Calculated properties

PBEsol with a finer k-mesh on r²SCAN+rVV10 geometries gives the Ru/o-Hf0.5Zr0.5O2/Ru stack in short circuit ((111)-oriented Pca2_1 film, (0001)-oriented metal) (6 cation planes thick, ordered alloy, hcp Ru strained to fit the film, abrupt single-domain model, polarization counted from cubic fluorite, with Ta in place of all the outermost cations and 1/2 O added for each outermost cation at its top interface, polarized away from the top interface) (remark: the same calculation in HSE06 missed its lab check) an EC − EF at the interface that the polarisation points away from of 1.01 eV, an electron injection barrier at the electrode to which the polarization points of 1.77 eV, a φBp at the interface where P points from the electrode into the film of 3.03 eV and an EF − EV at the interface that the polarisation points towards of 2.26 eV.
RPBE on r²SCAN+rVV10 geometries predicts that the W/o-Hf0.5Zr0.5O2/W stack in short circuit ((001)-oriented Pca2_1 film, (110)-oriented metal) (single-domain ordered-alloy slab with 10 cation planes, bcc tungsten strained to fit it, atomically abrupt interfaces, polarization measured from the cubic fluorite structure) (remark: the same calculation in HSE06 missed its lab check) has an EC − EF at the interface that the polarisation points away from of 1.37 eV, an electron injection barrier at the electrode to which the polarization points of 1.71 eV, a φBp at the interface where P points from the electrode into the film of 2.79 eV and an EF − EV at the interface that the polarisation points towards of 2.45 eV.